Calculated properties

| formula | symmetry | theory | result |
|---|---|---|---|
| CuAgIn2 | Imm2 | DFT-r2SCAN | Cu 3d orbital occupancy per atom 9.7; occupied Cu 3d band centre relative to EF -3.47 eV; Ag 4d orbital occupancy per atom 9.8; occupied Ag 4d band centre relative to EF -5.12 eV; In 5s orbital occupancy per atom 1.2; occupied In 5s band centre relative to EF -5.78 eV |
| Cl5InMnPb | #15 | r²SCAN+U+rVV10 | spacing between the uppermost valence band and the next one of like spin 0.05 eV |
| C5Ca4Co2Ni | #12 | DFT-r2SCAN | magnetic moment per atom 0.00 Bohr magnetons per atom |
| C20H18Br4Cl2I2N2O2 | P-1 | r²SCAN+rVV10 | Cl 3p orbital occupancy per atom 5.0; centroid of the occupied Cl 3p PDOS (E_VBM = 0) -3.74 eV |
| C14H10N2OS | #7 | r²SCAN+rVV10 | electron effective mass m* 2.80 m_0 |
| Mg3Pd4Al7 | C2/m | DFT-r2SCAN | unscreened Drude ħω_p 4.92 eV; unscreened plasma energy (minimum over polarisation directions) 3.87 eV; lowest-energy plasmon 15.67 eV; plasmonic figure of merit −ε′/ε″ at 633 nm 0.64; solar absorptivity of the opaque material 28 %; fraction of daylight transmitted by a 10-nm-thick film 20 % |
| Ta2WMn | Pmma | DFT-r2SCAN | Ta 5d orbital occupancy per atom 4.0; occupied Ta 5d band centre relative to EF -2.48 eV; W 5d orbital occupancy per atom 5.0; occupied W 5d band centre relative to EF -2.28 eV; Mn 3d orbital occupancy per atom 5.9; occupied Mn 3d band centre relative to EF -1.70 eV |
| Pb3SbZr5 | #193 | DFT-r2SCAN | second-order elastic constant C11 196 GPa; second-order elastic constant C12 72.7 GPa; second-order elastic constant C13 53.5 GPa; second-order elastic constant C33 193 GPa; second-order elastic constant C44 58.6 GPa |
| Fe3Ga2Ni3 | #47 | DFT-r2SCAN | modulus of rigidity 74.5 GPa; modulus of elasticity in tension 196 GPa; transverse contraction ratio 0.32; density ρ 8.52 g cm⁻³; B 178 GPa; elastic anisotropy index Aᵁ 1.7 |
| Mn9Nb2Ta | #166 | DFT-r2SCAN | resistivity × MFP, worst axis 42.5 ×10⁻¹⁶ Ω m² |
| Mn2SbAs | P-6m2 | DFT-r2SCAN | density of states at the Fermi level 0.42 per eV per atom |
| Bi2CaO8Te | #65 | DFT-r2SCAN | Bi quadrupolar coupling magnitude 203 MHz; highest Bi NQR frequency 33.9 MHz; EFG tensor eigenvalue Vzz for Te 6.28 ×10²¹ V/m²; (Vxx − Vyy)/Vzz at the Te site 0.36 |